r2SCAN+rVV10 run on bare Co(0001), surface Co atom (bonded to 9 Co, and to O of the adsorbate; 0.1 Å below the adsorbate-free surface's top heavy atom; one of 2 alike) beside intact adsorbed MoOCl4, coverage 1.19 per nm² (remark: at best metastable, as a reacted form is lower) finished: smallest bond length d(Co–Co) = 2.35 angstrom, longest Co-Co bond distance = 2.56 angstrom, Co–O bond length to the adsorbate = 1.97 angstrom